Simulation summary

Q: What does vdW-DF-cx give for K2NaH2F (space group Cmcm, orthorhombic)?
A: The heat of formation is -1.18 eV per atom.

Q: What does DFT-r2SCAN give for SrMg2As2O8 (space group R-3, rhombohedral)?
A: The heat of formation is -2.32 eV per atom.

Q: What does DFT-PBEsol give for LaTeF (space group P-6m2, hexagonal)?
A: The heat of formation is -2.77 eV per atom.

Task: estimate the BEEF-vdW result for Ag2La3In (space group P4/mmm, tetragonal) (remark: doubtful: it includes the strain energy of another functional's geometry).
Answer: heat of formation -0.35 eV per atom

Q: What does DFT-PBEsol give for ZnAl2Se4 (space group I-42m, tetragonal)?
A: The heat of formation is -0.79 eV per atom.

Q: What does DFT-r2SCAN give for NaICl2 (space group P63/mmc, hexagonal)?
A: The heat of formation is -1.19 eV per atom.

Task: estimate the DFT (LDA) result for Sr2HgO2Cl2 (space group C2/m, monoclinic) (remark: doubtful: it includes the strain energy of another functional's geometry).
Answer: heat of formation -2.31 eV per atom

Q: What does DFT-PBEsol give for Sn4S3Se (space group C2/m, monoclinic)?
A: The heat of formation is -0.46 eV per atom.

Q: What does DFT-PBEsol give for SrAg2PbGe (space group Imm2, orthorhombic)?
A: The heat of formation is -0.27 eV per atom.

Task: estimate the SevenNet-l3i5 (machine-learned potential) result for Zr2PdGa (space group P4/mmm) (remark: doubtful: it relaxed to a cell whose proportions differ from the given one's by over 8%).
Answer: heat of formation -0.63 eV per atom

Q: What does MACE-MPA-0 (machine-learned potential) give for WMo3C4 (space group Pmm2)?
A: The heat of formation is -0.09 eV per atom.

Q: What does r2SCAN+D3(BJ) give for SrMg2Hf2O7 (space group I4/mmm, tetragonal) (remark: doubtful: it includes the strain energy of another functional's geometry)?
A: The heat of formation is -3.43 eV per atom.